DFT results

At the RPBE-D3//r2SCAN+rVV10 level, ZrCl4 on α-cristobalite SiO2(101) with 4.9 single silanols per nm² (adsorbed as the whole molecule, 0.61 per square nanometre) (remark: the same calculation in r2SCAN+rVV10 missed its lab check) shows a ΔE_ads (negative means binding) of -0.64 eV.